Computed values

rSCAN run on SnHfLi₄Na₄O₈ (P-1) (remark: doubtful: it includes the strain energy of another functional's geometry) finished: E_mix (ref. Na₂Li₂HfO₄ and Na₂Li₂SnO₄, both C2/m) = 7.918 meV per atom